Q: What does r2SCAN give for Fe11 O24 Ti5 (P1) (remark: the magnetic order is undecided)?
A: The total magnetic moment per atom is 0.30 μB/atom.